DFT results

DFT-r2SCAN gives monoclinic CuMg₂V₂O₈ [P2₁/c] an electron effective mass along the b axis of 2.6 m₀, a conduction-band effective mass at 26° from the c axis of 5.2 m₀ and an electron mass in a direction 26° away from the perpendicular to the b–c plane of 24 m₀.
r2SCAN+rVV10 predicts that orthorhombic CsPrZnTe₃ [Cmcm] has an effective electron mass in the a direction of 0.24 m₀, an effective electron mass in the c direction of 1.1 m₀ and an electron effective mass along the b axis of 2.7 m₀.
r2SCAN+rVV10 gives tetragonal Eu₂HI₂F [P4̄m2] an effective mass of electrons in the (001) plane of 1.0 m₀ and an effective electron mass in the c direction of 1.3 m₀.
r2SCAN+rVV10 gives monoclinic Sr₂GeBr₆ [P2₁/c] an electron effective mass along the b axis of 0.66 m₀, a conduction-band effective mass at 15° from the c axis of 1.7 m₀ and an electron mass in a direction 15° away from the perpendicular to the b–c plane of 4.8 m₀.
r2SCAN+rVV10 predicts that C10H12S3 [C2/m] has an electron effective mass along the b axis of 3.6 m₀, a conduction-band effective mass at 19° from the a axis of 14 m₀ and an effective mass of electrons at an angle of 19° to the normal of the ab plane of 26 m₀.
DFT-r2SCAN gives triclinic K₂C₅O₉N₈ [P1̄] an electron effective mass at 7° from the b axis of 30 m₀.
DFT-r2SCAN predicts that trigonal LiBiMgF₆ [P3̄1c] has an effective mass of electrons in the (001) plane of 1.3 m₀ and an effective electron mass in the c direction of 1.2 m₀.
r2SCAN+rVV10 predicts that C10H13N2O7Re [P-1] has an electron effective mass at 6° from the b axis of 6.5 m₀, a conduction-band effective mass at 19° from the a axis of 21 m₀ and an effective mass of electrons at an angle of 20° to the normal of the ab plane of 31 m₀.